First-principles data

compound & system & functional & Ga-Sb distance (bond to the leaving group) [Å] & magnitude of the imaginary frequency [cm-1] \\
\hline
first transition state in the aqueous oxidation of the Ga-Sb bond of GaCl2(H2O)-SbH2 (a cluster model of GaSb) by H2O2 & 3 further explicit waters, etchant at 1 mol/L, multistep oxidation; at this point: Sb-O forms, O-O breaks and 4 H transfers & B3LYP-D4/C-PCM & 2.635 & 509 \\